DFT results

Calculations on CaPd₉Sn₂ (P4/mmm) with r2SCAN meta-GGA yield an unscreened Drude plasma frequency ħω_p of 2.98 eV, a lowest bare plasma energy over all polarisations of 2.79 eV, a quasi-static Q_LSPR (−ε1/ε2) at 633 nm of 0.31, a total solar absorptance of an opaque surface of 38 %, a T_vis of a 10 nm film of 20 % and a hyperbolic bandwidth of 0.00 eV.
With r2SCAN meta-GGA, we obtain for NbPtSi (P-62m) a L* of 76, a CIELAB a* of -1, a colour coordinate b* of 5 and a CIELAB chroma C* of 5.
With r2SCAN meta-GGA, we obtain for Ba₂AcIrO₆ (C2/m) a nearest-neighbour bond length d(Ir–O) of 1.92 angstrom, a nearest-neighbour bond length d(Ac–O) of 2.42 angstrom and a nearest-neighbour bond length d(Ba–O) of 2.77 angstrom.
Calculations on Cd3ZnTe4 (P-43m) with r2SCAN with spin–orbit coupling yield an electronic band gap at the r2SCAN+SOC level of 1.07 eV.
Calculations on TiNiZn₂ (F-43m) with r2SCAN meta-GGA (remark: metallic, and in good metals electrons carry most of the heat) yield a Pugh's ratio B/G of 2.74, a longitudinal sound velocity vL of 5.41 km s⁻¹, a transverse sound velocity of 2.68 km s⁻¹, an average acoustic velocity of 3.01 km s⁻¹, a Debye temperature of 380 K and a minimum lattice thermal conductivity of 1.1 W m-1 K-1.
Calculations on LaMnSi (P4/nmm) with r2SCAN with spin–orbit coupling yield a magnetic anisotropy constant K of 0.95 MJ/m³ and a MCA energy of 0.40 meV per magnetic atom.
Calculations on ScZrPt₆ (P4/mmm) with r2SCAN meta-GGA yield a scandium electric field gradient (Vzz) of 0.17 ×10²¹ V/m², a ηQ(Sc) of 0.00, a Sc quadrupolar coupling constant CQ (absolute value) of 0.881 MHz, a highest NQR transition frequency for Sc of 0.189 MHz, a zirconium electric field gradient (Vzz) of -0.31 ×10²¹ V/m² and a ηQ(Zr) of 0.00.
Calculations on V₂Ni₄Pt₃ (P-1) with r2SCAN meta-GGA yield a plasma energy of 2.86 eV, a Fermi velocity vF (rms) of 1.94 ×10⁵ m/s, an interconnect figure of merit ρλ of 13.0 ×10⁻¹⁶ Ω m², a minimum plasma frequency of 2.67 eV, an ωp,max of 3.05 eV and a best-axis ρλ of 11.8 ×10⁻¹⁶ Ω m².
With r2SCAN meta-GGA, we obtain for Sr₂Pt₄AgSi₃ (P-4m2) (remark: metallic, and in good metals electrons carry most of the heat) a Pugh's ratio B/G of 5.10, a longitudinal sound velocity vL of 3.95 km s⁻¹, a transverse sound velocity of 1.56 km s⁻¹, an average acoustic velocity of 1.76 km s⁻¹, a Debye temperature of 196 K and a minimum lattice thermal conductivity of 0.55 W m-1 K-1.
Calculations on Y2MgIr3Ga4 (P-4m2) with r2SCAN meta-GGA yield a Ga 4p electron count per atom (filled states) of 2.3 and a barycentre of the filled part of the Ga 4p band referenced to the Fermi energy of -3.37 eV.
Calculations on BaAg₂IrF₈ (P2/m) with r2SCAN meta-GGA yield a separation of the two highest valence bands in the VBM spin channel of 0.12 eV.
With r2SCAN+rVV10, we obtain for TiTeSe₄ (C2/m) a m*e (∥ layers) of 0.47 mₑ, a density of states effective mass for electrons of 2.6 mₑ, an electron effective density of states (Nc) at 300 K of 1e+20 per cm³, a gap to the next-higher conduction band of 0.03 eV, an effective hole mass of 0.18 mₑ and an in-plane effective mass of holes of 0.13 mₑ.